monoclinic IrMnCa2O6 in C2/m, #12
functional: r2SCAN+U
on-site magnetic moment m_Mn: 3.03 μB
on-site magnetic moment m_Ir: -0.59 μB

tetragonal Zn3Pt12Mn in P4/mmm, #123
functional: r²SCAN
on-site magnetic moment m_Mn: 4.02 μB

tetragonal NpRb2CsF8 in I-4m2, #119
functional: r²SCAN
on-site magnetic moment m_Np: 1.80 μB

VNi6Ir2 in C2/m
functional: r²SCAN
on-site magnetic moment m_V: -0.37 μB
on-site magnetic moment m_Ir: 0.30 μB